DFT results

formula  case  functional  remark  result
gas-phase reaction B(OiPr)3 + H2S → B(OiPr)2(SH) + iPrOH  -  PBE0-D3(BJ)  -  imaginary frequency of the transition state (absolute value) 632 cm^-1; breaking S-H bond length in the transition state 1.761 Å; breaking B-O bond length in the transition state 1.520 Å; interatomic distance between oxygen and hydrogen in the transition state, for the bond that forms 1.111 Å; interatomic distance between boron and sulfur in the transition state, for the bond that forms 2.418 Å
interstitial C at the asymmetric 53-degree grain boundary (12 -10 -2 3)/(-4 -6 10 13) in hcp Ru  position 1 in the MLIP stability order of 123 sites (most stable = 1), coverage of 0.77 solute atoms per nm²  DFT-PBEsol  not checked against measurements  energy change on moving the solute from its most stable site in bulk Ru to this site (negative if bound) -1.64 eV
(0001) face of beta-Si₃N₄ carrying 6.0 NH₂ sites and 6.0 NH sites per nm²  band of the Si-N stretch of NH bonded to Hf and Si (mixed with the motion of the slab's own bonds; one mode per cell) at the reacting site after the step N-H* + Hf(NMe2)4 → N-Hf(NMe2)3* + HNMe2, cell area 1.5 nm²  DFT-PBEsol  the product may have lower forms  average length of the bonds undergoing the stretching vibration 1.711 Å
gas-phase dissociative ionization e⁻ + i-C3F7OCH3 → i-C3F7 + OCH3⁺ (rearranged) + 2 e⁻  parent molecule: heptafluoroisopropyl methyl ether  ωB97M-V//ωB97X-D3(BJ)  -  thermodynamic energy threshold E_thr at 0 K 11.07 eV